First-principles data

Formula; Case; Theory; Remark; Result
amorphous indium gallium zinc oxide with an atomic ratio of In:Ga:Zn = 2:3:1; "O atom (bonded to 2 In and 1 Ga; 1.64 Å from the defect) at interstitial H (charge -1; as a hydroxyl; nearest metals Zn at 2.5 Å, Ga at 2.6 Å, In at 2.8 Å, In at 2.9 Å and In at 3.0 Å)"; DFT (r2SCAN); "such values missed their lab check; a learned potential made the glass; metals trap two of the electrons, and in HSE06 such forms are almost never as stable as charge +1; includes a lasting rearrangement of the glass"; "NQCC C_Q for ¹⁷O 3.64 MHz; asymmetry parameter η of the electric field gradient tensor 0.52"
amorphous indium gallium zinc oxide with an atomic ratio of In:Ga:Zn = 1:1:2; O atom (bonded to 4 Zn at 1.89 to 2.40 Å), defect-free, quenched sample 2; LAK on r²SCAN geometries; "such values missed their lab check; a learned potential made the glass"; NQCC C_Q for ¹⁷O 1.02 MHz
amorphous indium gallium zinc oxide with an atomic ratio of In:Ga:Zn = 4:2:3; O atom (bonded to 2 In and 1 Ga at 1.81 to 2.08 Å), defect-free, quenched sample 1; DFT (r2SCAN); "such values missed their lab check; a learned potential made the glass"; "NQCC C_Q for ¹⁷O 5.09 MHz; asymmetry parameter η of the electric field gradient tensor 0.29"
amorphous indium gallium zinc oxide with an atomic ratio of In:Ga:Zn = 5:1:6; "O atom (bonded to 3 Zn; 3.35 Å from the defect) at interstitial H (charge -1; as a hydroxyl; nearest metals Zn at 2.3 Å, Zn at 2.4 Å, Zn at 2.8 Å, Zn at 2.8 Å and In at 2.8 Å)"; LAK on r²SCAN geometries; "such values missed their lab check; a learned potential made the glass; it may ionize in a larger cell; metals trap two of the electrons, and in HSE06 such forms are almost never as stable as charge +1; includes a lasting rearrangement of the glass"; NQCC C_Q for ¹⁷O 3.86 MHz